Computed values

Formula & Symmetry & Theory & D$_{calc}$ [g cm⁻³] & Energy above the lowest-energy combination of other phases [meV/atom] & Cohesive energy of the solid [eV/atom] & Electronic DOS g(E$_F$) [per eV per atom] \\
\hline
FeNiB$_2$ & Amm2, No. 38 & r2SCAN & 7.10 & -7 & 5.69 & 0.28 \\